Relaxed structures from a DFT study of interstitial C at the metastable form of the coincidence interface of C54 TiSi2(001) with N-terminated TiN(111)

They can include metastable forms and reference structures, such as a clean host or a free molecule. Learned potentials proposed many of the starting structures, and made any amorphous part.

A slab (N76Si80Ti97, net moment 0.6 μB), relaxed in r2SCAN with the first 59 atoms held:
253
Lattice="11.873 4.1324 0 2.3153 12.3972 0 0 0 33.23" pbc="T T F"
Ti 6.681 12.847 12.448
Ti 1.513 0.639 12.522
Ti 5.979 2.877 12.541
Ti 7.616 5.262 12.514
Ti 4.733 5.464 12.549
Ti 12.098 7.407 12.549
Ti 9.21 7.651 12.517
Ti 6.356 7.856 12.505
Ti 3.435 8.077 12.505
Ti 7.928 10.238 12.548
Ti 5.11 10.427 12.481
Ti 3.102 3.053 12.57
Ti 10.534 5.026 12.566
Ti 1.791 5.681 12.616
Ti 10.799 10.035 12.579
Ti 2.23 10.663 12.608
Ti 12.423 12.433 12.615
Ti 9.538 12.677 12.582
Ti 11.206 15.053 12.567
N 4.486 2.087 13.59
N 1.609 2.26 13.645
N 10.602 6.675 13.614
N 7.726 6.929 13.596
N 1.984 7.333 13.628
N 6.113 4.529 13.705
N 6.452 9.472 13.668
N 5.291 12.108 13.702
N 9.004 4.4 13.827
N 9.258 9.31 13.815
N 3.703 9.65 13.781
N 10.833 11.763 13.75
N 7.948 11.984 13.769
N 2.391 12.278 13.806
N 9.711 14.342 13.759
N 12.093 9.033 13.856
N 12.606 14.183 13.867
N 3.217 4.712 14.22
N 4.814 7.095 14.188
Si 4.128 8.533 15.147
Ti 4.155 11.219 15.131
Si 6.618 12.36 15.052
Ti 9.077 11.016 15.167
Si 8.97 5.514 15.3
Ti 6.744 7.011 15.324
Ti 11.276 15.274 15.314
Si 1.839 1.852 15.378
Ti 4.311 2.91 15.352
Si 6.627 4.293 15.409
Si 4.253 5.746 15.351
Ti 11.431 7.12 15.373
Si 9.136 8.355 15.383
Si 6.536 9.832 15.397
Si 11.361 12.067 15.446
Si 13.204 13.62 15.448
Si 9.004 14.188 15.393
Si 11.645 4.557 15.455
Ti 1.834 7.019 15.526
Si 11.561 9.672 15.485
Si 1.997 4.238 15.583
N 4.492 2.131 6.512
N 1.606 2.35 6.52
N 8.991 4.295 6.523
N 6.107 4.516 6.523
N 3.222 4.738 6.53
N 10.604 6.695 6.522
N 7.722 6.906 6.512
N 4.834 7.121 6.518
N 1.954 7.342 6.543
N 12.217 9.093 6.538
N 9.342 9.304 6.518
N 6.456 9.517 6.503
N 3.566 9.732 6.517
N 10.96 11.694 6.539
N 8.079 11.915 6.509
N 5.188 12.133 6.5
N 2.306 12.348 6.519
N 12.568 14.083 6.536
N 9.697 14.304 6.526
Ti 2.987 1.401 7.331
Ti 11.981 5.747 7.349
Ti 9.1 5.964 7.343
Ti 6.218 6.186 7.342
Ti 7.836 8.576 7.332
Ti 4.951 8.792 7.333
Ti 9.45 10.969 7.347
Ti 6.569 11.188 7.317
Ti 3.688 11.401 7.332
Ti 8.185 13.583 7.337
Ti 7.484 3.576 7.351
Ti 4.6 3.795 7.351
Ti 1.721 4.011 7.361
Ti 3.334 6.402 7.363
Ti 10.717 8.356 7.354
Ti 2.071 9.008 7.37
Ti 12.329 10.752 7.383
Ti 11.067 13.358 7.368
Ti 12.682 15.75 7.355
N 1.493 0.676 8.874
N 5.998 2.849 8.876
N 3.106 3.077 8.881
N 10.495 5.024 8.886
N 7.62 5.236 8.879
N 4.72 5.457 8.894
N 1.838 5.677 8.906
N 12.101 7.426 8.885
N 9.222 7.636 8.881
N 6.335 7.842 8.867
N 3.453 8.063 8.886
N 10.834 10.031 8.911
N 7.962 10.245 8.867
N 5.069 10.464 8.858
N 2.19 10.673 8.89
N 12.447 12.419 8.912
N 9.579 12.639 8.891
N 6.693 12.863 8.865
N 11.199 15.027 8.9
Ti 4.495 2.157 10.019
Ti 1.605 2.348 10.043
Ti 9 4.295 10.035
Ti 10.61 6.686 10.037
Ti 7.711 6.893 10.024
Ti 4.83 7.116 10.023
Ti 9.339 9.3 10.03
Ti 6.451 9.513 10.017
Ti 3.571 9.724 10.035
Ti 8.079 11.911 10.008
Ti 5.183 12.124 9.986
Ti 9.697 14.315 10.037
Ti 6.108 4.52 10.07
Ti 3.227 4.74 10.069
Ti 1.955 7.326 10.096
Ti 12.222 9.089 10.064
Ti 10.96 11.697 10.091
Ti 2.311 12.333 10.059
Ti 12.584 14.076 10.069
N 6.578 11.177 11.228
N 2.993 1.411 11.26
N 7.504 3.576 11.299
N 4.599 3.806 11.309
N 1.727 4.014 11.32
N 12.001 5.738 11.29
N 9.12 5.966 11.294
N 6.206 6.178 11.291
N 3.331 6.391 11.328
N 10.719 8.375 11.299
N 7.827 8.576 11.267
N 4.96 8.772 11.255
N 2.069 9.005 11.328
N 9.433 10.984 11.323
N 3.706 11.385 11.295
N 11.064 13.375 11.332
N 8.193 13.595 11.264
N 12.707 15.745 11.327
N 12.322 10.753 11.353
Ti 3.027 9.067 17.394
Ti 7.819 9.077 17.436
Si 7.784 11.811 17.416
Ti 5.475 13.246 17.381
Ti 10.166 13.202 17.432
Si 7.79 3.552 17.539
Ti 5.461 4.99 17.488
Ti 10.213 4.95 17.466
Si 7.913 6.376 17.549
Si 5.425 7.72 17.498
Si 10.207 10.438 17.519
Si 5.454 10.568 17.483
Si 2.998 11.774 17.477
Si 12.573 14.677 17.531
Si 5.506 2.249 17.58
Si 0.781 2.258 17.609
Si 3.119 3.589 17.594
Si 3.153 6.34 17.567
Si 10.187 7.658 17.575
Ti 12.632 9.091 17.633
Si 12.514 11.773 17.687
Si 3.139 2.18 19.64
Si 5.519 6.378 19.641
Si 3.025 7.737 19.647
Si 7.809 7.703 19.636
Ti 5.44 9.109 19.628
Si 3.114 10.473 19.632
Si 7.85 10.496 19.594
Si 5.394 11.841 19.603
Si 10.146 11.831 19.626
Ti 7.8 13.205 19.639
Si 10.199 14.603 19.636
Ti 0.735 0.789 19.652
Si 0.709 3.547 19.7
Si 5.444 3.567 19.675
Si 10.173 3.584 19.671
Ti 3.109 4.973 19.705
Ti 7.841 4.957 19.666
Si 10.255 6.33 19.654
Ti 10.206 9.091 19.664
Si 12.616 10.481 19.728
Ti 12.565 13.249 19.681
Ti 4.25 7 21.746
Si 4.255 1.51 21.805
Ti 1.92 2.866 21.779
Ti 6.671 2.89 21.806
Si 4.308 4.252 21.847
Si 9.059 4.294 21.803
Si 6.618 5.632 21.828
Si 11.392 5.595 21.782
Si 1.871 5.673 21.836
Ti 9.04 7.034 21.783
Si 6.674 8.392 21.763
Si 11.414 8.424 21.765
Si 4.224 9.772 21.809
Si 8.967 9.779 21.777
Ti 6.627 11.157 21.754
Ti 11.36 11.155 21.769
Si 4.293 12.516 21.794
Si 9.037 12.546 21.799
Si 11.327 13.932 21.779
Ti 13.746 15.279 21.786
Si 1.908 8.449 21.885
Si 1.749 4.271 23.847
Si 4.289 8.312 23.799
Si 6.777 9.756 23.843
Si 11.426 12.525 23.816
Si 1.856 1.453 23.916
Si 11.511 4.243 23.93
Si 4.338 5.666 23.894
Si 9.109 5.677 23.941
Ti 11.379 7.093 23.883
Si 8.874 8.454 23.887
Si 11.533 9.759 23.895
Si 6.71 12.585 23.933
Si 6.678 4.282 23.957
Ti 6.664 7.035 24.036
Ti 4.322 11.107 24.031
Ti 9.025 11.132 24.034
Si 8.945 13.818 23.996
Ti 11.287 15.344 23.951
Ti 4.28 2.898 24.07
Ti 1.894 7.03 24.115
Si 13.541 14.027 24.067
Si 3.092 9.001 25.691
Si 2.873 4.916 25.775
Si 10.293 8.703 25.799
Si 5.575 8.876 25.778
Si 1.29 2.772 25.911
Ti 10.787 5.551 25.915
Si 6.609 11.046 25.925
Si 11.089 10.997 25.908
Ti 10.696 13.513 25.882
Si 6.395 2.712 26.046
Ti 8.117 4.602 26.026
Ti 5.412 5.066 26.03
Si 8.464 7.059 26.013
Ti 5.351 13.248 26.013
Si 4.086 3.005 26.778

A slab (N76Si80Ti97, net moment 0.5 μB), relaxed in r2SCAN with the first 59 atoms held:
253
Lattice="11.873 4.1324 0 2.3153 12.3972 0 0 0 33.23" pbc="T T F"
Ti 6.681 12.847 12.448
Ti 1.513 0.639 12.522
Ti 5.979 2.877 12.541
Ti 7.616 5.262 12.514
Ti 4.733 5.464 12.549
Ti 12.098 7.407 12.549
Ti 9.21 7.651 12.517
Ti 6.356 7.856 12.505
Ti 3.435 8.077 12.505
Ti 7.928 10.238 12.548
Ti 5.11 10.427 12.481
Ti 3.102 3.053 12.57
Ti 10.534 5.026 12.566
Ti 1.791 5.681 12.616
Ti 10.799 10.035 12.579
Ti 2.23 10.663 12.608
Ti 12.423 12.433 12.615
Ti 9.538 12.677 12.582
Ti 11.206 15.053 12.567
N 4.486 2.087 13.59
N 1.609 2.26 13.645
N 10.602 6.675 13.614
N 7.726 6.929 13.596
N 1.984 7.333 13.628
N 6.113 4.529 13.705
N 6.452 9.472 13.668
N 5.291 12.108 13.702
N 9.004 4.4 13.827
N 9.258 9.31 13.815
N 3.703 9.65 13.781
N 10.833 11.763 13.75
N 7.948 11.984 13.769
N 2.391 12.278 13.806
N 9.711 14.342 13.759
N 12.093 9.033 13.856
N 12.606 14.183 13.867
N 3.217 4.712 14.22
N 4.814 7.095 14.188
Si 4.128 8.533 15.147
Ti 4.155 11.219 15.131
Si 6.618 12.36 15.052
Ti 9.077 11.016 15.167
Si 8.97 5.514 15.3
Ti 6.744 7.011 15.324
Ti 11.276 15.274 15.314
Si 1.839 1.852 15.378
Ti 4.311 2.91 15.352
Si 6.627 4.293 15.409
Si 4.253 5.746 15.351
Ti 11.431 7.12 15.373
Si 9.136 8.355 15.383
Si 6.536 9.832 15.397
Si 11.361 12.067 15.446
Si 13.204 13.62 15.448
Si 9.004 14.188 15.393
Si 11.645 4.557 15.455
Ti 1.834 7.019 15.526
Si 11.561 9.672 15.485
Si 1.997 4.238 15.583
N 4.492 2.131 6.512
N 1.606 2.35 6.52
N 8.991 4.295 6.523
N 6.107 4.516 6.523
N 3.222 4.738 6.53
N 10.604 6.695 6.522
N 7.722 6.906 6.512
N 4.834 7.121 6.518
N 1.954 7.342 6.542
N 12.217 9.093 6.538
N 9.342 9.304 6.518
N 6.456 9.517 6.503
N 3.566 9.732 6.517
N 10.96 11.694 6.539
N 8.079 11.915 6.509
N 5.188 12.133 6.5
N 2.307 12.348 6.519
N 12.568 14.083 6.536
N 9.697 14.304 6.526
Ti 2.987 1.401 7.331
Ti 11.981 5.747 7.349
Ti 9.1 5.964 7.343
Ti 6.218 6.186 7.341
Ti 7.836 8.576 7.332
Ti 4.951 8.792 7.333
Ti 9.45 10.969 7.347
Ti 6.569 11.188 7.317
Ti 3.688 11.401 7.332
Ti 8.185 13.583 7.337
Ti 7.484 3.576 7.351
Ti 4.6 3.794 7.351
Ti 1.721 4.011 7.361
Ti 3.334 6.402 7.363
Ti 10.717 8.356 7.354
Ti 2.071 9.008 7.37
Ti 12.329 10.752 7.383
Ti 11.067 13.358 7.368
Ti 12.682 15.75 7.355
N 1.493 0.676 8.874
N 5.998 2.849 8.875
N 3.106 3.077 8.881
N 10.494 5.024 8.886
N 7.621 5.236 8.879
N 4.72 5.457 8.894
N 1.838 5.677 8.906
N 12.101 7.426 8.885
N 9.222 7.637 8.881
N 6.335 7.842 8.867
N 3.453 8.063 8.886
N 10.834 10.031 8.91
N 7.962 10.245 8.867
N 5.069 10.464 8.857
N 2.19 10.673 8.89
N 12.447 12.419 8.912
N 9.579 12.639 8.891
N 6.693 12.862 8.865
N 11.199 15.027 8.9
Ti 4.495 2.158 10.019
Ti 1.605 2.348 10.043
Ti 9 4.295 10.035
Ti 10.61 6.686 10.038
Ti 7.711 6.893 10.023
Ti 4.83 7.116 10.023
Ti 9.339 9.3 10.03
Ti 6.451 9.513 10.017
Ti 3.571 9.724 10.035
Ti 8.079 11.912 10.008
Ti 5.183 12.124 9.986
Ti 9.697 14.315 10.036
Ti 6.108 4.52 10.07
Ti 3.228 4.74 10.069
Ti 1.955 7.326 10.096
Ti 12.222 9.089 10.064
Ti 10.96 11.697 10.091
Ti 2.311 12.333 10.059
Ti 12.584 14.076 10.069
N 6.578 11.177 11.228
N 2.993 1.411 11.26
N 7.504 3.576 11.298
N 4.599 3.806 11.309
N 1.727 4.014 11.32
N 12.001 5.738 11.29
N 9.12 5.966 11.294
N 6.206 6.178 11.291
N 3.331 6.391 11.327
N 10.719 8.375 11.298
N 7.827 8.576 11.267
N 4.96 8.772 11.255
N 2.069 9.005 11.328
N 9.432 10.984 11.322
N 3.706 11.385 11.295
N 11.063 13.375 11.332
N 8.193 13.595 11.264
N 12.706 15.745 11.327
N 12.323 10.753 11.353
Ti 3.027 9.07 17.403
Ti 7.816 9.082 17.425
Si 7.783 11.814 17.407
Ti 10.166 13.198 17.424
Ti 5.476 13.253 17.387
Si 7.793 3.543 17.524
Ti 5.462 4.995 17.49
Ti 10.215 4.956 17.464
Si 7.914 6.385 17.531
Si 5.425 7.722 17.499
Si 10.204 10.431 17.522
Si 5.454 10.578 17.483
Si 3.007 11.79 17.491
Si 12.573 14.678 17.518
Si 0.792 2.256 17.63
Si 5.501 2.252 17.571
Si 3.115 3.586 17.605
Si 3.149 6.336 17.575
Si 10.19 7.66 17.578
Ti 12.63 9.079 17.646
Si 12.515 11.757 17.683
Si 10.177 3.581 19.649
Ti 7.833 4.959 19.623
Si 7.798 7.713 19.598
Ti 5.427 9.117 19.62
Si 7.839 10.5 19.578
Si 5.378 11.847 19.61
Si 10.145 11.82 19.612
Ti 7.784 13.206 19.62
Si 10.207 14.601 19.613
Ti 0.722 0.8 19.698
Si 3.125 2.191 19.673
Si 5.427 3.561 19.662
Ti 3.11 4.971 19.724
Si 10.274 6.328 19.654
Si 5.497 6.383 19.659
Si 3.04 7.73 19.663
Ti 10.217 9.084 19.679
Si 3.117 10.479 19.65
Si 12.623 10.48 19.732
Ti 12.568 13.242 19.653
Si 0.705 3.539 19.751
Si 9.061 4.292 21.722
Ti 9.038 7.073 21.718
Si 6.673 8.404 21.727
Si 11.328 13.875 21.74
Si 4.271 1.496 21.825
Ti 6.684 2.893 21.777
Si 6.635 5.598 21.779
Si 1.889 5.695 21.833
Ti 4.262 7.035 21.813
Si 1.905 8.447 21.847
Si 4.214 9.772 21.828
Si 8.962 9.778 21.76
Ti 6.62 11.164 21.751
Ti 11.365 11.162 21.776
Si 4.291 12.528 21.839
Si 9.009 12.539 21.752
Ti 13.737 15.322 21.783
Ti 1.919 2.874 21.859
Si 4.314 4.247 21.868
Si 11.392 5.643 21.893
Si 11.412 8.44 21.855
Si 9.118 5.773 23.744
Si 8.998 13.864 23.847
Ti 11.345 15.254 23.849
Si 1.823 4.386 23.92
Si 4.419 5.633 23.914
Ti 6.663 6.999 23.912
Si 8.829 8.439 23.853
Si 6.633 9.687 23.86
Si 11.516 9.823 23.937
Ti 8.929 11.083 23.948
Si 6.672 12.526 23.921
Si 11.313 12.479 23.877
Si 13.589 14.05 23.921
Si 1.823 1.374 24
Si 6.816 4.243 23.957
Ti 1.934 7.053 24.034
Si 4.383 8.382 23.976
Ti 4.272 11.123 24.047
Ti 4.288 2.883 24.083
Si 11.317 4.328 24.082
Ti 11.457 7.109 24.061
Si 2.936 9.041 25.691
Ti 8.723 4.693 25.796
Si 3.183 5.032 25.846
Si 10.161 8.934 25.755
Si 1.893 2.983 25.898
Si 6.46 10.836 25.931
Ti 12.052 13.551 25.948
Ti 5.777 5.099 26.049
Si 10.574 11.341 25.988
Ti 8.26 12.887 26.002
Si 8.224 7.178 26.077
Si 6.09 8.34 26.078
Ti 5.547 13.242 26.065
Si 7.289 2.712 26.172
Si 4.853 2.794 26.716

A slab (N76Si80Ti97, net moment 1.2 μB), relaxed in r2SCAN with the first 59 atoms held:
253
Lattice="11.873 4.1324 0 2.3153 12.3972 0 0 0 33.23" pbc="T T F"
Ti 6.681 12.847 12.448
Ti 1.513 0.639 12.522
Ti 5.979 2.877 12.541
Ti 7.616 5.262 12.514
Ti 4.733 5.464 12.549
Ti 12.098 7.407 12.549
Ti 9.21 7.651 12.517
Ti 6.356 7.856 12.505
Ti 3.435 8.077 12.505
Ti 7.928 10.238 12.548
Ti 5.11 10.427 12.481
Ti 3.102 3.053 12.57
Ti 10.534 5.026 12.566
Ti 1.791 5.681 12.616
Ti 10.799 10.035 12.579
Ti 2.23 10.663 12.608
Ti 12.423 12.433 12.615
Ti 9.538 12.677 12.582
Ti 11.206 15.053 12.567
N 4.486 2.087 13.59
N 1.609 2.26 13.645
N 10.602 6.675 13.614
N 7.726 6.929 13.596
N 1.984 7.333 13.628
N 6.113 4.529 13.705
N 6.452 9.472 13.668
N 5.291 12.108 13.702
N 9.004 4.4 13.827
N 9.258 9.31 13.815
N 3.703 9.65 13.781
N 10.833 11.763 13.75
N 7.948 11.984 13.769
N 2.391 12.278 13.806
N 9.711 14.342 13.759
N 12.093 9.033 13.856
N 12.606 14.183 13.867
N 3.217 4.712 14.22
N 4.814 7.095 14.188
Si 4.128 8.533 15.147
Ti 4.155 11.219 15.131
Si 6.618 12.36 15.052
Ti 9.077 11.016 15.167
Si 8.97 5.514 15.3
Ti 6.744 7.011 15.324
Ti 11.276 15.274 15.314
Si 1.839 1.852 15.378
Ti 4.311 2.91 15.352
Si 6.627 4.293 15.409
Si 4.253 5.746 15.351
Ti 11.431 7.12 15.373
Si 9.136 8.355 15.383
Si 6.536 9.832 15.397
Si 11.361 12.067 15.446
Si 13.204 13.62 15.448
Si 9.004 14.188 15.393
Si 11.645 4.557 15.455
Ti 1.834 7.019 15.526
Si 11.561 9.672 15.485
Si 1.997 4.238 15.583
N 4.492 2.131 6.512
N 1.606 2.35 6.52
N 8.991 4.295 6.523
N 6.107 4.516 6.523
N 3.222 4.738 6.53
N 10.604 6.695 6.522
N 7.722 6.906 6.512
N 4.834 7.121 6.518
N 1.954 7.342 6.543
N 12.217 9.093 6.538
N 9.342 9.304 6.518
N 6.456 9.517 6.503
N 3.566 9.732 6.517
N 10.96 11.694 6.539
N 8.079 11.915 6.509
N 5.188 12.133 6.5
N 2.307 12.348 6.519
N 12.568 14.083 6.536
N 9.697 14.304 6.526
Ti 2.987 1.401 7.331
Ti 11.981 5.747 7.349
Ti 9.1 5.964 7.343
Ti 6.218 6.186 7.342
Ti 7.836 8.576 7.332
Ti 4.951 8.792 7.333
Ti 9.45 10.969 7.347
Ti 6.569 11.188 7.317
Ti 3.688 11.401 7.332
Ti 8.185 13.583 7.337
Ti 7.484 3.575 7.351
Ti 4.6 3.795 7.351
Ti 1.721 4.011 7.361
Ti 3.334 6.402 7.363
Ti 10.717 8.356 7.354
Ti 2.071 9.008 7.37
Ti 12.329 10.752 7.383
Ti 11.067 13.358 7.368
Ti 12.682 15.75 7.355
N 1.493 0.676 8.874
N 5.998 2.849 8.875
N 3.106 3.077 8.881
N 10.494 5.024 8.886
N 7.62 5.236 8.88
N 4.72 5.457 8.894
N 1.838 5.677 8.906
N 12.101 7.426 8.886
N 9.222 7.636 8.881
N 6.335 7.842 8.867
N 3.453 8.063 8.886
N 10.834 10.031 8.911
N 7.962 10.245 8.867
N 5.07 10.464 8.858
N 2.19 10.673 8.89
N 12.447 12.419 8.912
N 9.579 12.639 8.891
N 6.693 12.862 8.865
N 11.199 15.027 8.9
Ti 4.495 2.158 10.019
Ti 1.605 2.348 10.043
Ti 9 4.295 10.035
Ti 10.61 6.686 10.038
Ti 7.712 6.893 10.024
Ti 4.83 7.116 10.023
Ti 9.339 9.3 10.03
Ti 6.451 9.513 10.017
Ti 3.571 9.724 10.036
Ti 8.079 11.912 10.008
Ti 5.183 12.124 9.986
Ti 9.697 14.315 10.036
Ti 6.108 4.52 10.07
Ti 3.228 4.74 10.069
Ti 1.955 7.326 10.095
Ti 12.222 9.089 10.064
Ti 10.96 11.697 10.091
Ti 2.311 12.333 10.059
Ti 12.584 14.076 10.069
N 6.578 11.177 11.228
N 2.993 1.411 11.259
N 7.504 3.576 11.299
N 4.599 3.806 11.309
N 1.727 4.014 11.32
N 12.001 5.738 11.29
N 9.12 5.966 11.294
N 6.206 6.178 11.292
N 3.331 6.391 11.328
N 10.719 8.375 11.299
N 7.827 8.576 11.267
N 4.96 8.772 11.255
N 2.069 9.005 11.328
N 9.432 10.984 11.323
N 3.706 11.385 11.295
N 11.063 13.374 11.332
N 8.193 13.595 11.264
N 12.706 15.745 11.327
N 12.322 10.753 11.353
Ti 3.025 9.072 17.388
Ti 7.818 9.071 17.427
Si 7.784 11.807 17.406
Ti 10.165 13.198 17.436
Ti 5.476 13.253 17.378
Si 7.792 3.547 17.537
Ti 5.462 4.992 17.48
Ti 10.215 4.955 17.469
Si 7.921 6.374 17.542
Si 5.425 7.72 17.485
Si 10.211 10.43 17.535
Si 5.449 10.575 17.468
Si 2.998 11.787 17.477
Si 12.574 14.676 17.531
Si 5.506 2.249 17.571
Si 0.785 2.261 17.623
Si 3.119 3.593 17.593
Si 3.151 6.34 17.561
Si 10.186 7.662 17.591
Ti 12.629 9.088 17.65
Si 12.512 11.77 17.695
Si 3.115 2.196 19.643
Si 5.534 6.377 19.617
Si 3.02 7.742 19.631
Si 7.847 7.696 19.626
Ti 5.449 9.114 19.6
Si 3.108 10.481 19.612
Si 7.885 10.49 19.563
Si 10.146 11.82 19.644
Si 5.383 11.856 19.58
Ti 7.805 13.201 19.619
Si 10.209 14.607 19.641
Ti 0.728 0.793 19.673
Si 0.707 3.538 19.744
Si 5.439 3.569 19.651
Si 10.165 3.579 19.668
Ti 3.103 4.983 19.698
Ti 7.855 4.951 19.657
Si 10.266 6.336 19.674
Ti 10.219 9.087 19.707
Ti 12.55 13.253 19.692
Si 12.593 10.488 19.751
Si 4.261 1.543 21.744
Ti 4.281 7.032 21.706
Si 6.701 8.397 21.706
Ti 6.621 11.126 21.677
Ti 6.648 2.891 21.796
Si 4.303 4.286 21.808
Si 9.079 4.284 21.804
Si 6.65 5.612 21.793
Si 1.885 5.714 21.829
Ti 9.052 7.015 21.816
Si 11.41 8.391 21.845
Si 4.226 9.788 21.753
Si 8.974 9.776 21.833
Ti 11.349 11.172 21.833
Si 4.29 12.522 21.817
Si 9 12.54 21.804
Si 11.311 13.919 21.816
Ti 13.762 15.311 21.769
Ti 1.927 2.865 21.854
Si 11.396 5.607 21.851
Si 1.911 8.448 21.861
Si 4.303 8.369 23.742
Si 6.613 12.452 23.701
Si 4.413 5.72 23.811
Si 6.774 9.732 23.804
Si 6.705 4.273 23.935
Si 1.784 4.384 23.861
Ti 6.647 7.06 23.91
Si 8.879 8.399 23.949
Si 11.506 9.725 23.928
Si 11.343 12.55 23.945
Si 8.771 13.893 23.937
Si 13.674 14.106 23.945
Ti 4.217 3.046 24.033
Si 11.52 4.327 23.974
Si 9.181 5.613 23.981
Ti 4.324 11.104 24.026
Ti 11.282 15.25 23.997
Si 1.965 1.318 24.067
Ti 1.829 7.087 24.109
Ti 11.496 7.053 24.053
Ti 8.994 11.128 24.104
Si 3.034 5.289 25.71
Si 3.189 8.997 25.678
Si 5.653 8.73 25.804
Si 10.226 8.783 25.845
Ti 6.437 13.498 25.849
Si 1.979 2.946 25.861
Si 6.633 10.962 25.878
Si 11.214 11.064 25.945
Ti 8.205 4.415 25.996
Ti 5.641 5.398 25.979
Si 8.28 6.941 25.978
Ti 9.993 13.296 26.021
Ti 12.554 13.33 26.041
Si 6.122 2.872 26.094
Si 4.05 3.485 27.013
